Calculated properties

1. YNiCoO4 (space group P21/c): r2SCAN+U D_calc 6.41 g/cm^3, energy above the convex hull of competing phases 83 meV/atom
2. Zr2PtSb4 (space group P21/m): r2SCAN+rVV10 D_calc 9.02 g/cm^3, energy above the convex hull of competing phases 91 meV/atom, cohesive energy 4.84 eV/atom, Fermi-level density of states 0.37 per eV per atom
3. CaLuAgTe3 (space group Pnma): r2SCAN+rVV10 D_calc 6.80 g/cm^3, energy above the convex hull of competing phases 3 meV/atom, cohesive energy 4.22 eV/atom
4. CoPd5Si3 (space group Amm2): DFT-r2SCAN D_calc 8.99 g/cm^3, energy above the convex hull of competing phases 78 meV/atom, Fermi-level density of states 0.13 per eV per atom